Computed values

| formula | case | method | remark | 2D stress along the armchair axis (positive if tensile) [N/m] | 2D stress along the zigzag axis (positive if tensile) [N/m] |
|---|---|---|---|---|---|
| single-layer GeSe with the SnS-type structure | at -1% biaxial strain, relaxed from a polar start | DFT-r2SCAN | not checked against measurements | -0.35 | -0.69 |
| single-layer GeS with the SnS-type structure | at -2% biaxial strain, relaxed from a polar start | DFT-r2SCAN | not checked against measurements | -0.79 | -1.54 |